First-principles data

tetragonal Ca1 F2 Na2 O1 (P4/mmm), +0.5% biaxial strain in the (001) plane; HSE06@PBE; theoretical VBM–CBM gap: 3.78 eV